DFT results

With DFT-PBEsol, we obtain for FeCoPt2Ni4 in C222 an energy of formation of -0.10 eV/atom.